hybrid DFT (HSE06) gives Cu₂PbO₄ (I4₁/a, no. 88) a computed direct band gap of 0.53 eV. r²SCAN+U gives Cr₃Al₈O₁₅ (P2/m, no. 10) an incompressibility of 191 GPa. DFT (r2SCAN) predicts that Ir₃Fe (I-43m, no. 217) (along: 1 0 0) has an ideal strength in ⟨100⟩ tension of 35.5 GPa and an ε at σ_max in tension of 16 %. DFT (r2SCAN) predicts that CrGe₄ (P4/mmm, no. 123) has a formation energy from the elements of 0.22 eV/atom. hybrid DFT (HSE06) predicts that NbFeMnCaN₄ (P-42₁m, no. 113) has a mean AM spin splitting at the HSE06 level of 0.015 eV. r²SCAN+rVV10 predicts that SnPtIrSiSb (P2₁, no. 4) has a crystallographic density Dx of 11.24 g cm⁻³, a decomposition energy ΔEd (compound minus competing phases) of 42 meV atom⁻¹, an E_coh of 5.50 eV/atom and a density of states at the Fermi energy of 0.28 per eV per atom. r²SCAN+U predicts that In₂Fe₃O₆ (P-1, no. 2) has an incompressibility of 113 GPa. DD-r²SCANH predicts that CaCO3 (P-1) has an Eg^dir − Eg (DD-r2SCANH) of 0.22 eV.